Q: What does PET-MAD-S 1.6 (machine-learned potential) give for V8CrMo3 (C2/m) (+1.5% biaxial strain in the (100) plane)?
A: The energy relative to the unstrained cell is 4.728 meV/atom and the mean in-plane stress, positive in tension is 3.573 GPa.

Q: What does r2SCAN give for MgC2 (No. 136) (+3% biaxial strain in the (100) plane, other dimensions held)?
A: The energy relative to the unstrained cell is 10.88 meV/atom and the mean in-plane stress, positive in tension is 4.408 GPa.

Task: estimate the rev-vdW-DF2 result for TaMoReSe6 (Cm) (+2.25% shear strain between [001] and [010]).
Answer: energy relative to the unstrained cell 1.318 meV/atom and shear stress 0.902 GPa

Task: estimate the PET-OMAD-S (machine-learned potential) result for PtLi8 (No. 139) (-3.6% biaxial strain in the (001) plane).
Answer: energy relative to the unstrained cell 5.266 meV/atom and mean in-plane stress, positive in tension -1.400 GPa

Q: What does r2SCAN give for Cs2Cu2Cd2Se3S (Cm) (+2.25% uniaxial strain along [100])?
A: The energy relative to the unstrained cell is 1.039 meV/atom and the uniaxial stress, positive in tension is 0.502 GPa.

Task: estimate the r2SCAN result for Ge2Te5 (No. 12) (+5.4% shear strain between [100] and [010]).
Answer: energy relative to the unstrained cell 4.032 meV/atom and shear stress 0.716 GPa

Task: estimate the PET-OMAD-S (machine-learned potential) result for CrV2MoN4 (P-3m1) (+2% biaxial strain in the (0001) plane, other dimensions held).
Answer: energy relative to the unstrained cell 15.59 meV/atom and mean in-plane stress, positive in tension 13.91 GPa

Task: estimate the r2SCAN result for Ba2WO5 (No. 62) (+2.25% shear strain between [001] and [100]).
Answer: energy relative to the unstrained cell 1.226 meV/atom and shear stress 1.127 GPa

Task: estimate the PET-OMat-S (machine-learned potential) result for USbBi (No. 129) (+1.2% biaxial strain in the (001) plane).
Answer: energy relative to the unstrained cell 4.081 meV/atom and mean in-plane stress, positive in tension 1.867 GPa

Task: estimate the EAM (force field) result for TiWNiAl5 (No. 3) (+1.5% uniaxial strain along [010]) (remark: doubtful: it relaxed to a cell whose proportions differ from the given one's by over 8%).
Answer: energy relative to the unstrained cell 1.065 meV/atom and uniaxial stress, positive in tension 1.369 GPa

Task: estimate the CHGNet 0.3.0+D3(BJ) (machine-learned potential) result for BaCuSb (No. 194) (+1.5% biaxial strain in the (10-10) plane, other dimensions held).
Answer: energy relative to the unstrained cell 4.296 meV/atom and mean in-plane stress, positive in tension 1.527 GPa

Q: What does r2SCAN give for RhGa (No. 198) (-2% biaxial strain in the (001) plane)?
A: The energy relative to the unstrained cell is 11.27 meV/atom and the mean in-plane stress, positive in tension is -6.462 GPa.